Calculated properties

- Pr₂NiGa₁₂ (#125): GGA-PBE a 6.113 Å, lattice parameter c 15.45 Å
- TiRuNi₂Si₈ (#10), at a pressure of 2 GPa: r²SCAN mean atomic volume 14.1 Å3/atom
- antiperovskite Ca₃SnO, [001]–[110] shear strain: +1.2%: GGA-PBEsol strain energy per atom 0.533 meV atom⁻¹, shearing stress 0.651 GPa
- Al4TeSe2S (P3m1): PBE+D3(BJ) mean atomic volume 25.2 Å3/atom
- InAs (#205): GFN1-xTB (tight binding) lowest optical-branch frequency at the BZ center (negative for an imaginary mode) -27.04 cm⁻¹
- InFe₃O₆ (#146): DFT-LDA net magnetization 0.49 Bohr magnetons per atom
- Ga₄AlAs₅ (#119), lattice parameters set to Ga₄AlP₅ values: DFT-LDA hole conductivity effective mass (directional harmonic mean) 0.168 m_e
- GeHfCSn (#160): DFT-LDA E_f 0.24 eV per atom
- 4H-Ge (P63/mmc), +5.4% shear strain between [1-100] and [11-20]: GGA-PBE lowest optical-branch frequency at the BZ center (negative for an imaginary mode) 46.01 cm⁻¹
- SnGeSeTe, nanosheet, ε = +1.6% along the shortest lattice translation, zero transverse strain: rev-vdW-DF2 (remark: doubtful) IP 4.18 eV
- LuF₃ (#164), [11̄00]–[112̄0] shear strain: +4.5%: PBEsol+D3(BJ) strain energy per atom 5.306 meV atom⁻¹, shearing stress 2.882 GPa
- Cs₂ZrF₄Br₂ (#123), uniaxial strain ε = +1% along [001]: DFT-LDA (remark: doubtful) density of states at the Fermi level 0.414 states/eV per atom